{"formula": "monoclinic RhMg2Si2", "sg": "C2/m", "xc": "r²SCAN", "interband ε_2 averaged over 800–2500 nm": 32}
{"formula": "Mg4Au", "sg": "I4/m", "xc": "r²SCAN", "interband ε_2 averaged over 800–2500 nm": 62}